compound	space group	functional	result
Ni8PdPt6	C2/m, #12	r²SCAN	Ni 3d PDOS per atom integrated over occupied states 8.7; mean energy of the filled nickel 3d states measured from the Fermi level -2.12 eV; Pd 4d PDOS per atom integrated over occupied states 9.3; mean energy of the filled palladium 4d states measured from the Fermi level -3.33 eV; Pt 5d PDOS per atom integrated over occupied states 9.0; mean energy of the filled platinum 5d states measured from the Fermi level -3.79 eV
RbNa2Au3As2	R-3m, #166	r²SCAN+rVV10	As 4p PDOS per atom integrated over occupied states 4.2; centre of gravity of the occupied As 4p states with respect to the top of the valence band -2.68 eV
La2NiGa10	I4/mmm, #139	r²SCAN	La 5d PDOS per atom integrated over occupied states 2.1; mean energy of the filled lanthanum 5d states measured from the Fermi level -2.94 eV; La 4f PDOS per atom integrated over occupied states 0.2; mean energy of the filled lanthanum 4f states measured from the Fermi level -1.52 eV; Ni 3d PDOS per atom integrated over occupied states 8.9; mean energy of the filled nickel 3d states measured from the Fermi level -2.22 eV
La3NiPt	C2/m	r²SCAN	La 5d PDOS per atom integrated over occupied states 2.2; mean energy of the filled lanthanum 5d states measured from the Fermi level -1.82 eV; La 4f PDOS per atom integrated over occupied states 0.2; mean energy of the filled lanthanum 4f states measured from the Fermi level -1.76 eV; Ni 3d PDOS per atom integrated over occupied states 8.8; mean energy of the filled nickel 3d states measured from the Fermi level -1.92 eV
C5H8Cl3GaN2	C2/c	r²SCAN+rVV10	Ga 4p PDOS per atom integrated over occupied states 1.0; centre of gravity of the occupied Ga 4p states with respect to the top of the valence band -2.86 eV; C 2p PDOS per atom integrated over occupied states 2.9; centre of gravity of the occupied C 2p states with respect to the top of the valence band -4.63 eV; Cl 3p PDOS per atom integrated over occupied states 5.5; centre of gravity of the occupied Cl 3p states with respect to the top of the valence band -1.64 eV
Y2RuIrGa	Imm2, #44	r²SCAN	Y 4d PDOS per atom integrated over occupied states 1.9; mean energy of the filled yttrium 4d states measured from the Fermi level -2.48 eV; Ru 4d PDOS per atom integrated over occupied states 7.5; mean energy of the filled ruthenium 4d states measured from the Fermi level -1.97 eV; Ir 5d PDOS per atom integrated over occupied states 8.1; mean energy of the filled iridium 5d states measured from the Fermi level -2.69 eV
MgV2Pt9	P4/mmm, #123	r²SCAN	V 3d PDOS per atom integrated over occupied states 3.7; mean energy of the filled vanadium 3d states measured from the Fermi level -2.35 eV; Pt 5d PDOS per atom integrated over occupied states 9.0; mean energy of the filled platinum 5d states measured from the Fermi level -3.73 eV
CH5S	Cc	r²SCAN+rVV10	C 2p PDOS per atom integrated over occupied states 3.6; mean energy of the filled carbon 2p states measured from the Fermi level -5.20 eV; H 1s PDOS per atom integrated over occupied states 0.6; mean energy of the filled hydrogen 1s states measured from the Fermi level -5.32 eV; S 3p PDOS per atom integrated over occupied states 4.3; mean energy of the filled sulfur 3p states measured from the Fermi level -4.10 eV